{"formula": "gas-phase dissociative electron attachment e⁻ + Si(OH)(OEt) → Si(OEt) + OH⁻", "xc": "B2GP-PLYP-D3(BJ)//ωB97X-D3(BJ)", "remark": "not checked against measurements", "thermochemical threshold energy at 0 K [eV]": 3.53}
{"formula": "the gas-phase dissociative ionization e⁻ + TiCpCl2 → TiCpCl + Cl⁺ + 2 e⁻", "xc": "PBE0-D3(BJ)//ωB97X-D3(BJ)", "remark": "not checked against measurements", "thermochemical threshold energy at 0 K [eV]": 17.38}
{"formula": "the gas-phase dissociative electron attachment e⁻ + CH2BrI → CHBrI⁻ + H", "xc": "PBE0-D3(BJ)//ωB97X-D3(BJ)", "remark": "not checked against measurements", "thermochemical threshold energy at 0 K [eV]": 2.28}
{"formula": "the gas-phase dissociative electron attachment e⁻ + GaMe2(SH) → GaMe2⁻ + SH", "xc": "B2GP-PLYP-D3(BJ)//ωB97X-D3(BJ)", "remark": "not checked against measurements", "thermochemical threshold energy at 0 K [eV]": 2.88}
{"formula": "gas-phase ion-pair formation e⁻ + InMe2I → InMeI⁺ + CH3⁻ + e⁻", "xc": "ωB97M-V//ωB97X-D3(BJ)", "remark": "not checked against measurements", "thermochemical threshold energy at 0 K [eV]": 9.27}
{"formula": "the gas-phase dissociative electron attachment e⁻ + NFBr → NF⁻ + Br", "xc": "PBE0-D3(BJ)//ωB97X-D3(BJ)", "remark": "not checked against measurements", "thermochemical threshold energy at 0 K [eV]": 1.45}
{"formula": "HfF2⁺ formation from gas-phase HfOF2 (e⁻ + HfOF2 → HfF2⁺ + O + 2e⁻)", "xc": "PBE0-D3(BJ)//ωB97X-D3(BJ)", "remark": "not checked against measurements", "thermochemical threshold energy at 0 K [eV]": 14.38}
{"formula": "formation of the B(OH)2⁺/Cl⁻ ion pair in electron collisions with free BCl(OH)2 molecules", "xc": "B2GP-PLYP-D3(BJ)//ωB97X-D3(BJ)", "remark": "not checked against measurements", "thermochemical threshold energy at 0 K [eV]": 8.37}
{"formula": "dissociative electron capture by gaseous SiHClBr2 to give SiHClBr + Br⁻", "xc": "CCSD(T)//ωB97X-D3(BJ)", "remark": "not checked against measurements", "thermochemical threshold energy at 0 K [eV]": 0.65}
{"formula": "gas-phase dissociative ionization e⁻ + TiCl3(NEtMe) → TiCl3 + NEtMe⁺ (rearranged) + 2 e⁻", "xc": "B2GP-PLYP-D3(BJ)//ωB97X-D3(BJ)", "remark": "not checked against measurements", "thermochemical threshold energy at 0 K [eV]": 8.58}
{"formula": "Bi(SiH3)2⁺ + SiH3⁻ channel in the electron-impact ion-pair dissociation of gas-phase Bi(SiH3)3", "xc": "PBE0-D3(BJ)//ωB97X-D3(BJ)", "remark": "not checked against measurements", "thermochemical threshold energy at 0 K [eV]": 8.48}
{"formula": "gas-phase dissociative electron attachment e⁻ + AlHMeCl → AlHCl + CH3⁻", "xc": "PBE0-D3(BJ)//ωB97X-D3(BJ)", "remark": "not checked against measurements", "thermochemical threshold energy at 0 K [eV]": 3.46}
{"formula": "gas-phase dissociative ionization e⁻ + InMe(NCO) → In(NCO) + CH3⁺ + 2 e⁻", "xc": "CCSD(T)//ωB97X-D3(BJ)", "remark": "not checked against measurements", "thermochemical threshold energy at 0 K [eV]": 10.39}
{"formula": "gas-phase dissociative electron attachment e⁻ + AlH2Ph → AlH2 + Ph⁻", "xc": "PBE0-D3(BJ)//ωB97X-D3(BJ)", "remark": "not checked against measurements", "thermochemical threshold energy at 0 K [eV]": 2.88}
{"formula": "GeF2Cl⁺ formation from gas-phase GeHF2Cl (e⁻ + GeHF2Cl → GeF2Cl⁺ + H + 2e⁻)", "xc": "r2SCAN-D4//ωB97X-D3(BJ)", "remark": "not checked against measurements", "thermochemical threshold energy at 0 K [eV]": 12.86}
{"formula": "the gas-phase dissociative electron attachment e⁻ + Si(OMe) → Si + OCH3⁻", "xc": "PBE0-D3(BJ)//ωB97X-D3(BJ)", "remark": "not checked against measurements", "thermochemical threshold energy at 0 K [eV]": 3.00}